Computed values

According to G0W0@ωB97X-D3(BJ)//ωB97X-D3(BJ), gaseous Ge(hmds)(OH) (name: (bis(trimethylsilyl)amido)(hydroxo)germanium) (remark: not checked against measurements) has a binding energy of occupied level 20 (counted from the highest, with levels of like energy grouped) of 21.8 eV, a binding energy of occupied level 21 (counted from the highest, with levels of like energy grouped) of 22.7 eV, a binding energy of occupied level 22 (counted from the highest, with levels of like energy grouped) of 24.9 eV and a binding energy of occupied level 23 (counted from the highest, with levels of like energy grouped) of 30.2 eV.